First-principles data

baddeleyite-type HfO$_{2}$, hafnium vacancy ($\mathrm{V_{Hf}}$), net spin 1 μB at charge -3 and 0 μB at charge -4 by DD-r2SCAN (remark: one charge is never the lowest (negative U); the carrier changes its orbital on the way; the host also self-traps holes; such barriers missed their lab check, and real ones can be far lower) => Marcus-theory energy barrier to hole capture, initial charge -4 0.12 eV